Compound	Symmetry	Functional	Wavelength of the dip in R(λ) [nm]	dip reflectance [%]
Ni$_{3}$B (trinickel boride)	Cmcm	r²SCAN	420	41
Au$_{6}$InZn$_{8}$	R$\bar{3}$	r²SCAN	510	60
FeNi$_{2}$W	I4/mmm	r²SCAN	700	55
SeTa	R$\bar{3}$m	r2SCAN+rVV10	390	42
CaCdPb	P$\bar{6}$2m	r²SCAN	460	58
BGe$_{2}$Hf$_{6}$	P$\bar{6}$2m	r²SCAN	400	37
Al$_{2}$HfO$_{9}$Sr$_{3}$	P$\bar{3}$m1	r²SCAN	610	2
HfOsGe	P-62m	r²SCAN	650	39
MnNiSe$_{2}$	P4/mmm	r2SCAN+rVV10	410	31
AuMo$_{4}$Ta$_{5}$	P4/mmm	r²SCAN	440	50
InSrZn	Pnma	r²SCAN	440	50
Ag$_{4}$AlMg$_{3}$	I4/mmm	r²SCAN	700	54
LaPdAg	Pmma	r²SCAN	610	41
IrNiTa	C2/m	r²SCAN	480	51
Mg$_{3}$ScZn$_{8}$	P3m1	r²SCAN	620	66
BSi$_{2}$Ti$_{6}$	P$\bar{6}$2m	r²SCAN	520	40